We ran r2SCAN+U on MnNiGe₂O₆ (No. 148) and found that its bulk modulus B is 199 GPa.

When Ti₄NiMg₃O₁₂ (No. 148) is calculated with r2SCAN (remark: the magnetic order is undecided), the net spin moment is 0.10 μB/atom.